Simulation summary

amorphous 2:3:1 indium-gallium-zinc oxide, O atom (bonded to 1 In, 1 Ga and 1 Zn; 2.85 Å from the defect) at an O vacancy holding two H (charge +2; as one H on metal and a hydroxyl; the missing O was bonded to 2 In and 1 Ga; nearest metals Ga at 1.8 Å, In at 2.1 Å, In at 2.5 Å, Ga at 2.9 Å and Zn at 3.1 Å) / r²SCAN (remark: not checked against measurements; a learned potential made the glass; without the cell's charged background, about 0.2 eV higher per unit of positive charge; with the core hole its sign may differ) / initial-state O 1s core-level shift (CLS) from the mean O binding energy in the defect-free film: -0.11 eV / O 1s binding energy shift in the initial-state approximation, relative to the same atom without the defect: 0.23 eV
amorphous 3:2:1 indium-gallium-zinc oxide, O atom (bonded to 1 In, 1 Ga and 1 Zn; 3.23 Å from the defect) at an O vacancy (charge 0; the missing O was bonded to 2 In and 2 Ga; nearest metals Ga at 1.7 Å, Ga at 1.8 Å, In at 2.0 Å, In at 2.4 Å and In at 3.5 Å) / r²SCAN (remark: not checked against measurements; a learned potential made the glass; includes a lasting rearrangement of the glass; with the core hole its sign may differ) / initial-state O 1s core-level shift (CLS) from the mean O binding energy in the defect-free film: -0.34 eV / O 1s binding energy shift in the initial-state approximation, relative to the same atom without the defect: -0.14 eV
amorphous In-Zn oxide (In:Zn = 2:1), O atom (bonded to 2 In and 2 Zn; 2.79 Å from the defect) at an O vacancy holding one H (charge +1; as H on metal; the missing O was bonded to 3 In and 1 Zn; nearest metals In at 1.9 Å, In at 2.3 Å, In at 2.3 Å, Zn at 2.7 Å and In at 3.3 Å) / r²SCAN (remark: not checked against measurements; a learned potential made the glass; without the cell's charged background, about 0.2 eV higher per unit of positive charge; with the core hole its sign may differ) / initial-state O 1s core-level shift (CLS) from the mean O binding energy in the defect-free film: 0.33 eV / O 1s binding energy shift in the initial-state approximation, relative to the same atom without the defect: 0.20 eV
amorphous In₂O₃, O atom (bonded to 4 In; 3.55 Å from the defect) at an O vacancy holding two H (charge +2; as one H on metal and a hydroxyl; the missing O was bonded to 4 In; nearest metals In at 2.0 Å, In at 2.3 Å, In at 2.4 Å, In at 2.9 Å and In at 4.0 Å) / r²SCAN (remark: not checked against measurements; a learned potential made the glass; without the cell's charged background, about 0.2 eV higher per unit of positive charge; with the core hole its sign may differ) / initial-state O 1s core-level shift (CLS) from the mean O binding energy in the defect-free film: 0.48 eV / O 1s binding energy shift in the initial-state approximation, relative to the same atom without the defect: -0.01 eV
amorphous Ga-Zn oxide (Ga:Zn = 1:5), O atom (neighbours Ga at 1.84 Å (which has 4 O), Zn at 1.90 Å (4 O), Zn at 1.96 Å (4 O); 3.99 Å from the defect) at an O vacancy holding two H (charge 0; as two H on metals; the missing O was bonded to 4 Zn; nearest metals Zn at 1.6 Å, Zn at 2.1 Å, Zn at 2.1 Å, Zn at 2.7 Å and Zn at 3.5 Å) / r²SCAN (remark: not checked against measurements; a learned potential made the glass; includes a lasting rearrangement of the glass; with the core hole its sign may differ) / initial-state O 1s core-level shift (CLS) from the mean O binding energy in the defect-free film: -0.03 eV / O 1s binding energy shift in the initial-state approximation, relative to the same atom without the defect: -0.56 eV
amorphous Ga-Zn mixed oxide with a molar Ga-to-Zn ratio of 5:1, O atom (bonded to 3 Ga; 3.62 Å from the defect) at an O vacancy holding one H (charge +1; as H on metal; the missing O was bonded to 3 Ga; nearest metals Ga at 1.6 Å, Ga at 1.9 Å, Ga at 3.0 Å, Ga at 3.2 Å and Ga at 3.6 Å) / r²SCAN (remark: not checked against measurements; a learned potential made the glass; includes a lasting rearrangement of the glass; without the cell's charged background, about 0.2 eV higher per unit of positive charge; with the core hole its sign may differ) / initial-state O 1s core-level shift (CLS) from the mean O binding energy in the defect-free film: 0.27 eV / O 1s binding energy shift in the initial-state approximation, relative to the same atom without the defect: 0.04 eV
amorphous In-Ga mixed oxide with a molar In-to-Ga ratio of 2:1, O atom (bonded to 2 In and 1 Ga; to 3 In and 1 Ga without the defect; 1.78 Å from the defect) at an O vacancy (charge +2; the missing O was bonded to 2 In and 1 Ga; nearest metals Ga at 2.0 Å, In at 2.3 Å, In at 2.5 Å, Ga at 2.7 Å and In at 3.0 Å) / r²SCAN (remark: not checked against measurements; a learned potential made the glass; without the cell's charged background, about 0.2 eV higher per unit of positive charge; with the core hole its sign may differ) / initial-state O 1s core-level shift (CLS) from the mean O binding energy in the defect-free film: -0.33 eV / O 1s binding energy shift in the initial-state approximation, relative to the same atom without the defect: -0.30 eV
amorphous In-Ga-Zn oxide (In:Ga:Zn = 2:1:1), O atom (bonded to 4 In; 3.34 Å from the defect) at an O vacancy holding one H (charge -1; as H on metal; the missing O was bonded to 1 In, 1 Ga and 1 Zn; nearest metals Zn at 1.5 Å, Ga at 1.8 Å, In at 2.0 Å, Ga at 2.7 Å and Zn at 3.5 Å) / r²SCAN (remark: not checked against measurements; a learned potential made the glass; the structure isn't a minimum in HSE06; it may ionize in a larger cell; metals trap two of the electrons, and in HSE06 such forms are almost never as stable as charge +1; without the cell's charged background, about 0.2 eV higher per unit of positive charge; with the core hole its sign may differ) / initial-state O 1s core-level shift (CLS) from the mean O binding energy in the defect-free film: 0.08 eV / O 1s binding energy shift in the initial-state approximation, relative to the same atom without the defect: 0.07 eV
amorphous In-Ga oxide (In:Ga = 1:2), O atom (bonded to 1 In and 2 Ga; 2.38 Å from the defect) at an O vacancy (charge +2; the missing O was bonded to 3 Ga; nearest metals Ga at 1.9 Å, Ga at 2.1 Å, Ga at 2.4 Å, Ga at 3.1 Å and In at 3.3 Å) / r²SCAN (remark: not checked against measurements; a learned potential made the glass; without the cell's charged background, about 0.2 eV higher per unit of positive charge; with the core hole its sign may differ) / initial-state O 1s core-level shift (CLS) from the mean O binding energy in the defect-free film: -0.48 eV / O 1s binding energy shift in the initial-state approximation, relative to the same atom without the defect: 0.18 eV
amorphous In-Ga mixed oxide with a molar In-to-Ga ratio of 1:5, O atom (bonded to 1 In and 2 Ga; 3.63 Å from the defect) at an O vacancy holding one H (charge -1; as H on metal; the missing O was bonded to 1 In and 2 Ga; nearest metals Ga at 1.3 Å, Ga at 1.8 Å, In at 2.4 Å, Ga at 3.1 Å and Ga at 3.6 Å) / r²SCAN (remark: not checked against measurements; a learned potential made the glass; the structure isn't a minimum in HSE06; it may ionize in a larger cell; metals trap two of the electrons, and in HSE06 such forms are almost never as stable as charge +1; without the cell's charged background, about 0.2 eV higher per unit of positive charge; with the core hole its sign may differ) / initial-state O 1s core-level shift (CLS) from the mean O binding energy in the defect-free film: -0.51 eV / O 1s binding energy shift in the initial-state approximation, relative to the same atom without the defect: -0.05 eV
amorphous 1:3:6 indium-gallium-zinc oxide, O atom (bonded to 1 Ga and 3 Zn; 3.06 Å from the defect) at an O vacancy (charge 0; the missing O was bonded to 1 Ga and 2 Zn; nearest metals Zn at 1.3 Å, Ga at 1.6 Å, Ga at 2.8 Å, Zn at 2.9 Å and Zn at 3.4 Å) / r²SCAN (remark: not checked against measurements; a learned potential made the glass; with the core hole its sign may differ) / initial-state O 1s core-level shift (CLS) from the mean O binding energy in the defect-free film: 0.07 eV / O 1s binding energy shift in the initial-state approximation, relative to the same atom without the defect: 0.04 eV
amorphous Ga-Zn mixed oxide with a molar Ga-to-Zn ratio of 2:1, O atom (bonded to 2 Ga and 1 Zn; 3.26 Å from the defect) at an O vacancy (charge +2; the missing O was bonded to 2 Ga and 1 Zn; nearest metals Ga at 1.9 Å, Ga at 2.0 Å, Zn at 2.0 Å, Zn at 3.2 Å and Ga at 3.3 Å) / r²SCAN (remark: not checked against measurements; a learned potential made the glass; includes a lasting rearrangement of the glass; without the cell's charged background, about 0.2 eV higher per unit of positive charge; with the core hole its sign may differ) / initial-state O 1s core-level shift (CLS) from the mean O binding energy in the defect-free film: -0.39 eV / O 1s binding energy shift in the initial-state approximation, relative to the same atom without the defect: -0.15 eV